DFT results

Formula  Space group  System  Method  Remark  Result
AlNaO4V  I-4  -  r2SCAN meta-GGA  -  magnetic moment 0.1 μB/atom
ordered In0.8Al0.2As0.6Sb0.4  Imm2  -  DFT-LDA  -  enthalpy of formation -0.2 eV per atom
Ag3CuTi2  P-6m2  -1.5% equibiaxial strain in (11-20)  HSE03  -  calculated Eg 0.0 eV
Cd2ZnSSe2  Imm2  -  HSE06 hybrid DFT  -  calculated Eg 1.8 eV
InSiTe3  P-31m  -1.6% uniaxial strain along [1-100]  r²SCAN+D3(BJ)  -  cell volume per atom 31 Å³/atom
MnTa2O6  C2/m  -  HSE06 hybrid DFT  -  magnetic moment 0.6 μB/atom
CuNb5  P4/mmm  -  MACE-MPA-0 (machine-learned potential)  without LO-TO splitting  highest Γ-point phonon frequency 208 1/cm
ordered Sn0.25Ge0.375Si0.375  Amm2  -  HISS  -  calculated Eg 0.7 eV